Computed values

melilite-type Ba2MgSi2O7, (001) face; r2SCAN meta-GGA; specific surface energy: 1.0 J m⁻²
AgMg2AlS4 [I-42m], (110) face; r2SCAN+rVV10; specific surface energy: 0.8 J m⁻²
La2C2Se [C2/c], (31-1) surface; r2SCAN meta-GGA; specific surface energy: 0.6 J m⁻²
U2GaAl3 [R-3m], (02-21) face; r2SCAN meta-GGA; specific surface energy: 1.4 J m⁻²
La16Pd15AuSb32 [I-42m], (110) face; r2SCAN+rVV10; specific surface energy: 1.1 J m⁻²
Ba2VO4 [P21/c], (001) face; r2SCAN+U+rVV10; specific surface energy: 0.7 J m⁻²
BaNd2S4 [I-42d], (321) surface; r2SCAN+rVV10; specific surface energy: 0.8 J m⁻²
Pd4ZnSi [Pnma], (101) face; RPBE; specific surface energy: 1.1 J m⁻²
BaS3 [P21212], (201) face; r2SCAN+rVV10; specific surface energy: 0.5 J m⁻²
Hf2Mn3Ir [R-3m], (10-11) face; r2SCAN meta-GGA; specific surface energy: 2.2 J m⁻²
BaLaAgSe3 [Cmcm], (001) surface; r2SCAN+rVV10; specific surface energy: 0.7 J m⁻²
Hf6C [P-31m], (11-21) face; DFT-LDA; specific surface energy: 2.1 J m⁻²
FePt4 [I4/m], (231) face; r2SCAN meta-GGA; specific surface energy: 1.8 J m⁻²
Bi3MnNb12O36 [P1], (100) surface; r2SCAN meta-GGA; specific surface energy: 0.7 J m⁻²
Ta5Sb4 [I4/m], (110) face; r2SCAN meta-GGA; specific surface energy: 0.8 J m⁻²
Hf6Ir7Al16 [Fm-3m], (111) face; r2SCAN meta-GGA; specific surface energy: 1.9 J m⁻²
MgZn3Te4 [I-42m], (102) face; r2SCAN+rVV10; specific surface energy: 0.4 J m⁻²
full-Heusler Ru2VGe, (110) face; r2SCAN meta-GGA; specific surface energy: 1.9 J m⁻²
Lu2Zr2O7 [C2/m], (111) face; r2SCAN meta-GGA; specific surface energy: 1.0 J m⁻²
ecandrewsite (ZnTiO3), (10-17) face; r2SCAN meta-GGA; specific surface energy: 0.8 J m⁻²
Pd2Te [Pnma], (011) face; r2SCAN meta-GGA; specific surface energy: 0.4 J m⁻²
YRu2 [P63/mmc], (10-11) surface; r2SCAN+rVV10; specific surface energy: 2.3 J m⁻²
Cr2NbO8 [C2/m], (110) face; r2SCAN+rVV10 (remark: perhaps lowered by a distortion); specific surface energy: 0.5 J m⁻²
Be8AlSn7As16 [I-4], (102) surface; r2SCAN meta-GGA; specific surface energy: 0.8 J m⁻²